Calculated properties

Task: estimate the result of a mean-field microkinetic model on optB88-vdW//rev-vdW-DF2 (worse than guessing on published processes) for Mo thermal ALD on Mo(111) with MoO$_2$I$_2$ as the precursor and O$_2$ as the co-reactant (doses: 10 Pa for 2 s then 100 Pa for 10 s, with 5 s purges) (remark: this model missed its lab check; a real surface may go on oxidising; saturation is unsure, as dense layers rebuild the surface; no growth of Mo, with solid MoO2 favoured; that may be false, as this functional puts deposition too far uphill; the precursor alone deposits more if its residues can form a compound).
Answer: net Mo growth per cycle at 300 °C 0.00 atoms/nm² and net Mo growth per cycle at 400 °C 0.00 atoms/nm²

Q: What does a mean-field microkinetic model on rev-vdW-DF2 (worse than guessing on published processes) give for thermal ALD of MoSi2 on Si-terminated hexagonal MoSi2(10-11) from Mo((CH3)3CN)2(N(CH3)2)2, then Si2H6 (doses: 10 Pa for 2 s then 100 Pa for 10 s, with 5 s purges) (remark: this model missed its lab check; growth from the precursor alone may be false; the model has no sink for the precursor's carbon, so any that stays limits growth; saturation is unsure, as dense layers rebuild the surface; no growth of MoSi2, with solid Si3N4 favoured; that may be false, as this functional puts deposition too far uphill; a gap in growth may be false, as a full layer can jam in the model)?
A: The net Mo growth per cycle at 200 °C is 0.011 atoms/nm², the net Si growth per cycle at 200 °C is 0.021 atoms/nm², the net Mo growth per cycle at 300 °C is 0.00 atoms/nm², the net Si growth per cycle at 300 °C is 0.00 atoms/nm², the net Mo growth per cycle at 400 °C is 0.00 atoms/nm² and the net Si growth per cycle at 400 °C is 0.00 atoms/nm².

Task: estimate the result of a mean-field microkinetic model on rev-vdW-DF2 (worse than guessing on published processes) for the thermal ALD process for Mo$_5$Si$_3$ with Mo(C$_6$H$_6$)$_2$ as the first precursor and Si$_3$H$_8$ as the second reactant on Si-terminated Mo$_5$Si$_3$(110) (doses: 10 Pa for 2 s then 100 Pa for 10 s, with 5 s purges) (remark: this model missed its lab check; the model has no sink for the precursor's carbon, so any that stays limits growth; no growth of Mo5Si3; that may be false, as this functional puts deposition too far uphill; the lack of growth may be false, as a ligand can't leave in the model).
Answer: net Mo growth per cycle at 100 °C 0.00 atoms/nm² and net Si growth per cycle at 100 °C 0.00 atoms/nm²